First-principles data

## Sr₂Cu₆As₅(101) surface (#139), slab thickness = 12.4 Å
TASK results
computed E_gap: 0.00 eV